DFT results

Crystal, System, Theory, Result
second transition state in the aqueous oxidation of the Ge-Si bond of Ge(OH)2F-SiH3 (a cluster model of SiGe) by peracetic acid, "3 further explicit waters, etchant at 1 mol/L, multistep oxidation; at this point: Si-O forms and Ge-O breaks", ωB97M-V/SMD//B3LYP-D4, Wiberg bond index (WBI) for the Ge-Si bond to the departing group 0.86; net atomic charge of the germanium centre from intrinsic atomic orbitals 1.34 e; IAO-derived partial atomic charge on the Si being displaced 0.52 e
first intermediate in the aqueous oxidation of the Ge-Si bond of GeH2F-SiH3 (a cluster model of SiGe) by HO2⁻, "3 further explicit waters, etchant at 1 mol/L, multistep oxidation; at this point: adduct", ωB97M-V/SMD//B3LYP-D4, Wiberg bond index (WBI) for the Ge-Si bond to the departing group 0.97; net atomic charge of the germanium centre from intrinsic atomic orbitals 0.69 e; IAO-derived partial atomic charge on the Si being displaced 0.42 e; Ge-O Wiberg bond order (new bond) 0.24